Simulation summary

Crystal	Symmetry	Case	Theory	Remark	Result
orthorhombic Mg5In6Al	Immm, no. 71	neutral antisite aluminum on the magnesium sublattice (site 3 of 3), 36-atom cell, μi = μi(pure element)	LDA	doubtful: it includes the strain energy of another functional's geometry	defect formation energy 0.56 eV
Co3Pt4Ni2	-	(100) film, thickness: approx. 8 Å, indexing: ordered cell, substitution: Al for outermost Pt	HSE06	-	magnetization M 0.94 μB/atom
tetragonal NdNi2P2	I4/mmm, no. 139	(100)-oriented surface, thickness t = 3.9 Å	r2SCAN	-	surface formation energy 1.42 J m⁻²
Ir2NiGe4	C2/m	(001) surface, 11.1 Å film	r2SCAN	-	electron work function 4.77 eV
tetragonal Nb8Rh	I4/mmm, no. 139	-	TM	-	density of states within about 0.2 eV of the Fermi energy 0.886 states/eV per atom
Y2Co2Ga	P4/mbm	neutral Co vacancy, 30-atom cell, from the pure elements	r2SCAN	-	defect formation energy -0.25 eV
monoclinic Y2FeC2	C2/m, no. 12	-	r2SCAN	-	magnetization M 0.32 μB/atom
monoclinic Mo2Re2S5Te2Se	Pm, no. 6	-	HSE06+D3(BJ)	-	E_f -0.58 eV per atom
tetragonal HfTi3Mn2	P4/mmm, no. 123	(101)-oriented surface, thickness t = 11.4 Å	PBEsol	-	⟨dNN⟩ 2.518 Å; geometric slab thickness excluding atomic radii 10.30 Å; closest atom–atom distance 2.345 Å
tetragonal Ti5AlPb2	I4/mcm, no. 140	(101)-oriented surface, thickness t = 9.3 Å	WC	-	density of states within about 0.2 eV of the Fermi energy 1.376 states/eV per atom
tetragonal Hf4CuZn	P4/mcc, no. 124	neutral antisite zinc on the hafnium sublattice, 24-atom supercell	BEEF-vdW	-	density of states within about 0.4 eV of the Fermi energy 1.015 states/eV per atom
γ-Ni31Si12	-	neutral vacancy on the nickel sublattice (site 8 of 8), 43-atom supercell	MVS	-	density of states within about 0.4 eV of the Fermi energy 0.673 states/eV per atom
BaGaSnSb3	P21/m	(010) surface, 9.0 Å film	HSE06	doubtful: this k-mesh is coarse for a metal	ionization energy 4.04 eV
Hf2Pt3Pd	P4mm	(110) surface, 7.2 Å film	PET-MAD-S 1.6 (machine-learned potential)	-	surface formation energy 1.54 J m⁻²
zinc-blende gallium arsenide	F-43m, no. 216	indium atom occupying a gallium lattice site, substituted fraction x = 1/27	HSE06	doubtful: it includes the strain energy of another functional's geometry	ΔE_sub 0.39 eV
tetragonal Sr2Au3AgGa4	P-4m2, no. 115	neutral vacancy on the gold sublattice (5-fold site), 30-atom cell, μi = μi(pure element)	TM	doubtful: it includes the strain energy of another functional's geometry	defect formation energy 1.59 eV
orthorhombic MgZr3N	Cmcm, no. 63	-	r2SCAN	-	density of states within about 0.4 eV of the Fermi energy 0.604 states/eV per atom
monoclinic Sr5SnSe6	C2/m, no. 12	(010)-oriented surface, thickness t = 6.5 Å	SevenNet-0 (machine-learned potential)	-	surface formation energy 0.60 J m⁻²
hexagonal TaNb2VN4	P-6m2, no. 187	neutral antisite niobium on the vanadium sublattice, 32-atom supercell	r2SCAN	-	average outward movement of the atoms coordinating the defect site 0.041 Å; maximum host-atom displacement Δr_max 0.044 Å
triclinic CaCu2Sb2O4Se2	P-1, no. 2	-	r²SCAN+D3(BJ)	-	a-axis length 3.727 Å; lattice constant b 3.727 Å; lattice constant c 13.04 Å
trigonal Bi2Sb4Te9	P3m1, no. 156	neutral vacancy on the tellurium sublattice (site 3 of 9), 45-atom supercell	HSE06+D3(BJ)	-	calculated width of the largest electronic gap close to EF 0.745 eV; calculated HOMO-LUMO energy gap ΔEHL 0.745 eV
tetragonal Ni4MnFe3	I4/mmm, no. 139	-	mBEEF	doubtful: it includes the strain energy of another functional's geometry	E_f -0.10 eV per atom
Al5B2P2As5	R3m	In substituting for Al (site 2 of 5), 1 in 15	r2SCAN	-	a-axis length 3.813 Å; lattice constant c 66.15 Å; ⟨dNN⟩ (dopant site, 4-fold coordination) 2.546 Å; ΔV/V (per-atom volumes) 1.133 %
monoclinic Ba2ZnO3	C2/c, no. 15	silicon atom occupying an oxygen lattice site (site 1 of 4), substituted fraction x = 1/12	r2SCAN	-	ΔE_sub 6.07 eV
tetragonal ScMnGe	I4/mmm, no. 139	(001)-oriented surface, thickness t = 13.4 Å	mBEEF	doubtful: it includes the strain energy of another functional's geometry	surface formation energy 0.90 J m⁻²
monoclinic InAlPSb	Cc, no. 9	(010)-oriented surface, thickness t = 4.2 Å	HISS+SOC	-	ionization energy 5.97 eV
rhombohedral Pt2NiAl3	R3m, no. 160	gallium atom occupying an aluminum lattice site (site 2 of 3), x_Ga = 8.33%	vdW-DF-cx	-	density of states within about 0.4 eV of the Fermi energy 0.510 states/eV per atom
tetragonal Pr2Pt2In	P4/mbm, no. 127	-	PBEsol	-	magnetization M 0.82 μB/atom
orthorhombic YPd6Zn5	Cmmm, no. 65	-	HSE06	-	calculated band gap 0.00 eV
monoclinic Mg2Cd3S2Se3	Cm, no. 8	(010)-oriented surface, thickness t = 4.2 Å	PBEsol	-	CBM depth below vacuum 3.65 eV
NbPt3S8	P-3m1	-	HSE06+D3(BJ)	-	E_f -0.58 eV per atom
TaRh5Ga4	P4/mmm	neutral Ta-on-Ga antisite (site 1 of 2), 40-atom cell	r2SCAN	-	density of states within about 0.4 eV of the Fermi energy 0.381 states/eV per atom